Calculated properties

At the r²SCAN+U shifted to the HSE06 gap level, Mn2ZnF6 [P4_2/mnm] shows an onset of direct absorption at 1 per μm of 5.42 eV, a computed onset above band gap of 0.85 eV, an onset of direct absorption at 10 per μm of 7.04 eV, a direct absorption at 589 nm of 0.00 per μm and an efficiency of an ideal solar cell 0.5 μm thick by direct absorption of 0.0 %.
According to r²SCAN shifted to the HSE06 gap, ZnLiCsS2 [I-4m2] has an onset of direct absorption at 1 per μm of 3.78 eV, a computed onset above band gap of 0.03 eV, an onset of direct absorption at 10 per μm of 4.38 eV, a direct absorption at 589 nm of 0.00 per μm and an efficiency of an ideal solar cell 0.5 μm thick by direct absorption of 0.3 %.
At the r²SCAN+U shifted to the HSE06 gap level, V2MgCuBa2F14 [C2/c] shows an onset of direct absorption at 1 per μm of 3.19 eV, a computed onset above band gap of 0.00 eV, an onset of direct absorption at 10 per μm of 3.27 eV, a direct absorption at 589 nm of 0.00 per μm and an efficiency of an ideal solar cell 0.5 μm thick by direct absorption of 1.5 %.
At the r²SCAN shifted to the HSE06 gap level, SnPdF6 [R-3] shows an onset of direct absorption at 1 per μm of 4.25 eV, a computed onset above band gap of 0.05 eV, an onset of direct absorption at 10 per μm of 4.44 eV, a direct absorption at 589 nm of 0.00 per μm and an efficiency of an ideal solar cell 0.5 μm thick by direct absorption of 0.0 %.
At the r²SCAN+rVV10 shifted to the HSE06 gap level, Rb2ICl [R-3m] shows an onset of direct absorption at 1 per μm of 4.93 eV, a computed onset above band gap of 0.06 eV, an onset of direct absorption at 10 per μm of 6.03 eV, a direct absorption at 589 nm of 0.00 per μm and an efficiency of an ideal solar cell 0.5 μm thick by direct absorption of 0.0 %.
At the r²SCAN+U shifted to the HSE06 gap level, CoSbF5 [C2/c] shows an onset of direct absorption at 1 per μm of 4.98 eV, a computed onset above band gap of 0.34 eV, an onset of direct absorption at 10 per μm of 5.80 eV, a direct absorption at 589 nm of 0.00 per μm and an efficiency of an ideal solar cell 0.5 μm thick by direct absorption of 0.0 %.
According to r²SCAN shifted to the HSE06 gap, Mg5SnO4(BO3)2 [C2/m] has an onset of direct absorption at 1 per μm of 6.04 eV, a computed onset above band gap of 0.12 eV, an onset of direct absorption at 10 per μm of 6.77 eV, a direct absorption at 589 nm of 0.00 per μm and an efficiency of an ideal solar cell 0.5 μm thick by direct absorption of 0.0 %.
At the r²SCAN shifted to the HSE06 gap level, Ho(CO3)(OH) [P2_12_12_1] (remark: 4f levels left out) shows an onset of direct absorption at 1 per μm of 7.54 eV, a computed onset above band gap of 0.22 eV, an onset of direct absorption at 10 per μm of 7.92 eV, a direct absorption at 589 nm of 0.00 per μm and an efficiency of an ideal solar cell 0.5 μm thick by direct absorption of 0.0 %.
At the r²SCAN+rVV10 shifted to the HSE06 gap level, C7H5MgNO5 [P2_1/c] shows an onset of direct absorption at 1 per μm of 4.64 eV, a computed onset above band gap of 0.07 eV, an onset of direct absorption at 10 per μm of 4.91 eV, a direct absorption at 589 nm of 0.00 per μm and an efficiency of an ideal solar cell 0.5 μm thick by direct absorption of 0.0 %.
At the r²SCAN shifted to the HSE06 gap level, lammerite-β (Cu3(AsO4)2) [P21/c] shows an onset of direct absorption at 1 per μm of 3.72 eV, a computed onset above band gap of 0.12 eV, an onset of direct absorption at 10 per μm of 4.00 eV, a direct absorption at 589 nm of 0.00 per μm and an efficiency of an ideal solar cell 0.5 μm thick by direct absorption of 0.7 %.
According to r²SCAN+U+rVV10 shifted to the HSE06 gap, Mn5(TeO3)4Cl2 [P21/c] has an onset of direct absorption at 1 per μm of 3.92 eV, a computed onset above band gap of 0.14 eV, an onset of direct absorption at 10 per μm of 4.37 eV, a direct absorption at 589 nm of 0.00 per μm and an efficiency of an ideal solar cell 0.5 μm thick by direct absorption of 0.1 %.
At the r²SCAN shifted to the HSE06 gap level, zinc azide [C2] shows an onset of direct absorption at 1 per μm of 5.25 eV, a computed onset above band gap of 0.26 eV, an onset of direct absorption at 10 per μm of 5.35 eV, a direct absorption at 589 nm of 0.00 per μm and an efficiency of an ideal solar cell 0.5 μm thick by direct absorption of 0.0 %.